Computed values

Crystal & Case & Method & Remark & min. W-W bond distance [Å] & Longest W–W bond length [Å] & Distance from surface W to the bonded N atom of the adsorbate [Å] & Distance from surface W to the bonded Sn atom of the adsorbate [Å] \\
\hline
adsorbate-free W(110) & surface W atom (bonded to 10 W, and to N and Sn of the adsorbate; 0.1 Å above the adsorbate-free surface's top heavy atom; one of 3 alike) beside reacted Sn(NMe2)4 (split into C4H12N2Sn (on W) and 2 × C2H6N (on W)), adsorbate coverage of 0.88 per nm² & r2SCAN+rVV10 & other products may be lower & 2.69 & 3.26 & 2.29 & 3.09 \\